Calculated properties

SiO2 on (11-20) 4H-SiC, Si atom (bonded to 3 O at 1.61 to 1.65 Å and 1 C at 1.82 Å; 1.3 Å from the defect's centre; 0.4 Å into the amorphous SiO2 from the interface) at a Si vacancy (charge -2; 0.7 Å into the 4H-SiC from the interface) in a stack; HSE06 ΔSCF (remark: atoms' shifts narrowly missed their lab check; one small model of the interface; atoms move off their sites; not converged with the cell's size; the frozen core made Si's shifts 12% too large in test molecules); core-level Si 2p binding-energy shift (relative to the same atom without the defect): -0.15 eV
SiO2 on Si(001), Si atom (bonded to 1 O at 1.63 Å, 1 F at 1.77 Å and 2 Si at 2.32 Å; bonded to the added F; 1.1 Å into the Si from the interface) at a regular Si-Si bond with added F (charge +1; 0.2 Å into the amorphous SiO2 from the interface) in a stack; HSE06 ΔSCF (remark: atoms' shifts narrowly missed their lab check; one small model of the interface; the frozen core made Si's shifts 12% too large in test molecules); core-level Si 2p binding-energy shift (relative to the same atom without the defect): 1.95 eV